DFT results

According to HSE06+SOC, gallium phosphide/GaAs$_{1-x}$P$_{x}$ (x = 0.375), pseudomorphic on GaP(110) has a CBO (GaAs$_{0.625}$P$_{0.375}$ relative to GaP) of -0.183 eV, a VBO (GaP relative to GaAs$_{0.625}$P$_{0.375}$) of -0.520 eV, a calculated bandgap of GaP of 2.218 eV and a calculated bandgap of GaAs$_{0.625}$P$_{0.375}$ of 1.515 eV.
At the r2SCAN+rVV10 with HSE06 band edges level, a film of cubic indium phosphide (111)B on rhombohedral indium monoselenide (0001) shows a VBO (InP relative to InSe) of 1.09 eV and a CBO (InP relative to InSe) of 1.35 eV.
At the r2SCAN level, zirconium substitution for platinum at the PtSi(001)/Si(001) interface (0.84×10¹⁴ cm⁻²) (remark: the Fermi level reaches a band edge; an idealized interface; this method failed its lab check) shows a Schottky barrier height for electrons of 0.66 eV and a hole barrier height of 0.12 eV.
At the r2SCAN level, N replacing Si at the interface between Si(001) and SiO$_{2}$, dimer interface model (1.69×10¹⁴ cm⁻²) (remark: another sort of site lies lower; energies inside the oxide are probably several eV too high; a lone dopant may differ; an idealized interface; this method failed its lab check) shows an E$_{rel}$ of an interstitial in bulk Si vs. the main interface site of 0.93 eV, an energy with respect to the main interfacial site when replacing Si in the silicon interior of 1.11 eV, a substitutional dopant energy in the sixth silicon atomic layer from the interface, referenced to the primary interface site of 1.08 eV, a site energy when replacing a host atom in the third silicon atomic layer, with the main interface site taken as zero of 0.75 eV, a site energy when replacing a host atom in the second silicon atomic layer, with the main interface site taken as zero of 0.00 eV and an energy with respect to the main interfacial site when replacing Si in the first atomic layer of silicon of 1.64 eV.